{"formula": "V₂Pt₃Se₅Te₅", "sg": "No. 1", "case": "neutral Pt self-interstitial (Ptᵢ), 30-atom cell, from the pure elements", "xc": "MACE-MPA-0 (machine-learned potential)", "remark": "doubtful: it includes the strain energy of another functional's geometry", "defect formation enthalpy ΔHf [eV]": 1.0}
{"formula": "Ti5NbAl6", "sg": "Immm", "case": "neutral O interstitial, 36-atom cell, from the pure elements", "xc": "hybrid DFT (HSE06)", "remark": "doubtful: it includes the strain energy of another functional's geometry", "defect formation enthalpy ΔHf [eV]": -3.3}
{"formula": "MgNi4As2", "sg": "P42/mnm", "case": "neutral Ni-on-Mg antisite, 28-atom cell, from the pure elements", "xc": "hybrid DFT (HSE06)", "remark": "doubtful: it includes the strain energy of another functional's geometry", "defect formation enthalpy ΔHf [eV]": 0.9}
{"formula": "Co₂AuS₄", "sg": "No. 141", "case": "neutral S vacancy (VS), 28-atom cell, from the pure elements", "xc": "GAM", "remark": "doubtful: it includes the strain energy of another functional's geometry", "defect formation enthalpy ΔHf [eV]": 0.4}
{"formula": "Ca₂PtAu", "sg": "No. 38", "case": "neutral Ca vacancy (VCa) (next to 3 Au and 4 Pt), 24-atom cell, from the pure elements", "xc": "hybrid DFT (HSE06)", "remark": "doubtful: it includes the strain energy of another functional's geometry", "defect formation enthalpy ΔHf [eV]": 2.9}
{"formula": "Ti₅NbC₂N₄", "sg": "No. 156", "case": "neutral Ti vacancy (VTi) (site 4 of 5), 48-atom cell, from the pure elements", "xc": "OFR2", "remark": "doubtful: it includes the strain energy of another functional's geometry", "defect formation enthalpy ΔHf [eV]": 3.6}
{"formula": "Cd4HgS2Se3", "sg": "P1", "case": "neutral Se vacancy (site 2 of 3), 30-atom cell, from the pure elements", "xc": "DFT (PBEsol)", "defect formation enthalpy ΔHf [eV]": 2.1}
{"formula": "BaRu₂Ge₂", "sg": "No. 70", "case": "neutral antisite Ru on the Ge sublattice (RuGe), 30-atom cell, from the pure elements", "xc": "DFT (r2SCAN)", "defect formation enthalpy ΔHf [eV]": 3.5}
{"formula": "Sc3Zn2Ga", "sg": "P4/mmm", "case": "neutral Sc vacancy (next to 4 Ga and 4 Zn), 24-atom cell, from the pure elements", "xc": "DFT (r2SCAN)", "defect formation enthalpy ΔHf [eV]": 2.2}
{"formula": "RuIr", "sg": "No. 8", "case": "neutral antisite Ir on the Ru sublattice (IrRu) (site 4 of 5), 30-atom cell, Ir-rich", "xc": "DFT (r2SCAN)", "defect formation enthalpy ΔHf [eV]": 0.0}
{"formula": "Cd5HgSSe5", "sg": "R3", "case": "neutral H interstitial, 24-atom cell, from the pure elements", "xc": "DFT (LDA)", "remark": "doubtful: it includes the strain energy of another functional's geometry", "defect formation enthalpy ΔHf [eV]": 1.1}
{"formula": "GaGeSb", "sg": "No. 164", "case": "neutral Sb vacancy (VSb), 24-atom cell, from the pure elements", "xc": "DFT (PBEsol)", "defect formation enthalpy ΔHf [eV]": 2.1}
{"formula": "Ba₂TaAs₃", "sg": "No. 63", "case": "neutral antisite As on the Ta sublattice (AsTa), 24-atom cell, from the pure elements", "xc": "DFT (PBEsol)", "defect formation enthalpy ΔHf [eV]": 2.7}
{"formula": "Zr₄GaAl", "sg": "No. 124", "case": "neutral Al vacancy (VAl), 24-atom cell, from the pure elements", "xc": "MACE-MPA-0 (machine-learned potential)", "defect formation enthalpy ΔHf [eV]": 2.5}
{"formula": "HfTiN2", "sg": "R-3m", "case": "neutral Hf vacancy, 28-atom cell, from the pure elements", "xc": "DFT (PBEsol)", "defect formation enthalpy ΔHf [eV]": 2.5}
{"formula": "In₄As₃Sb", "sg": "No. 121", "case": "neutral As vacancy (VAs) (site 1 of 2), 32-atom cell, from the pure elements", "xc": "WC", "remark": "doubtful: it includes the strain energy of another functional's geometry", "defect formation enthalpy ΔHf [eV]": 2.4}
{"formula": "La2ZnPtO6", "sg": "R-3", "case": "neutral La vacancy, 30-atom cell, from the pure elements", "xc": "DFT (r2SCAN)", "defect formation enthalpy ΔHf [eV]": 11.7}
{"formula": "Pb4SnS5", "sg": "C2/m", "case": "neutral Cu interstitial, 30-atom cell, from the pure elements", "xc": "rVV10", "defect formation enthalpy ΔHf [eV]": 1.5}
{"formula": "In₆PAs₅", "sg": "No. 146", "case": "neutral As vacancy (VAs) (site 3 of 3), 48-atom cell, from the pure elements", "xc": "PET-OMat-S (machine-learned potential)", "defect formation enthalpy ΔHf [eV]": 2.2}
{"formula": "Sr₂TeBr₂", "sg": "No. 166", "case": "neutral H interstitial (Hᵢ), 35-atom cell, from the pure elements", "xc": "rVV10", "defect formation enthalpy ΔHf [eV]": 1.7}
{"formula": "Ti₅Se₈", "sg": "No. 12", "case": "neutral B interstitial (Bᵢ), 26-atom cell, Se-rich", "xc": "MACE-MPA-0 (machine-learned potential)", "defect formation enthalpy ΔHf [eV]": 2.2}
{"formula": "BaPdSn", "sg": "No. 198", "case": "neutral Pd vacancy (VPd), 24-atom cell, from the pure elements", "xc": "DFT (r2SCAN)", "defect formation enthalpy ΔHf [eV]": 1.4}
{"formula": "In₈P₃As₂Sb₃", "sg": "No. 8", "case": "neutral Sb vacancy (VSb) (site 3 of 3), 48-atom cell, from the pure elements", "xc": "DFT (PBEsol)", "defect formation enthalpy ΔHf [eV]": 1.5}
{"formula": "Hf₂SnSe₆", "sg": "No. 12", "case": "neutral Se self-interstitial (Seᵢ), 27-atom cell, from the pure elements", "xc": "PET-OMat-S+D3(BJ) (machine-learned potential)", "defect formation enthalpy ΔHf [eV]": 1.3}
{"formula": "Ti₂CoCu₃Al₂", "sg": "No. 6", "case": "neutral antisite Co on the Cu sublattice (CoCu) (next to 3 Al, 2 Co, 2 Cu and 2 Ti), 32-atom cell, from the pure elements", "xc": "r2SCAN+rVV10", "defect formation enthalpy ΔHf [eV]": 0.2}
{"formula": "ZrCu₅Al₇", "sg": "No. 5", "case": "neutral antisite Al on the Cu sublattice (AlCu) (next to 6 Al and 4 Cu), 26-atom cell, from the pure elements", "xc": "DFT (PBEsol)", "defect formation enthalpy ΔHf [eV]": 0.7}
{"formula": "IrAg8", "sg": "I4/mmm", "case": "neutral Ag vacancy (next to 10 Ag and 2 Ir), 27-atom cell, Ir-rich", "xc": "BEEF-vdW", "remark": "doubtful: it includes the strain energy of another functional's geometry", "defect formation enthalpy ΔHf [eV]": 1.0}
{"formula": "Pb5SSe3Te", "sg": "I4mm", "case": "neutral Pb vacancy (next to 5 Se and 1 Te), 30-atom cell, from the pure elements", "xc": "hybrid DFT (HSE06)", "remark": "doubtful: it includes the strain energy of another functional's geometry", "defect formation enthalpy ΔHf [eV]": 2.8}
{"formula": "TaNbAl₂", "sg": "No. 123", "case": "neutral antisite Nb on the Ta sublattice (NbTa), 32-atom cell, from the pure elements", "xc": "DFT (PBEsol)", "defect formation enthalpy ΔHf [eV]": -0.1}
{"formula": "Be₂Zn₃S₃Se₂", "sg": "No. 160", "case": "neutral S vacancy (VS) (next to 1 Be and 3 Zn), 40-atom cell, from the pure elements", "xc": "PET-OMat-S (machine-learned potential)", "defect formation enthalpy ΔHf [eV]": 3.8}
{"formula": "Fe2Co5Ni", "sg": "I4/mmm", "case": "neutral Ni-on-Co antisite (next to 8 Co and 4 Fe), 32-atom cell, from the pure elements", "xc": "PET-OMat-S (machine-learned potential)", "defect formation enthalpy ΔHf [eV]": -0.1}
{"formula": "Zr₈C₃N₅", "sg": "No. 8", "case": "neutral C vacancy (VC) (site 3 of 3), 48-atom cell, from the pure elements", "xc": "PET-OMAD-S (machine-learned potential)", "defect formation enthalpy ΔHf [eV]": 1.5}